Computed values

At the r2SCAN+rVV10 level, a surface O atom (bonded to 3 Al, and to In of the adsorbate; 0.1 Å below the adsorbate-free surface's top heavy atom; one of 3 alike) beside intact adsorbed InCl3 on clean (0001) face of Al2O3 in the alpha phase (coverage 0.73 × 10¹⁴ cm⁻²) shows an O-Al bond length (min) of 1.78 Å, a maximum bond distance r_max(O–Al) of 2.02 Å and a substrate–adsorbate bond distance d(O–In) of 2.18 Å.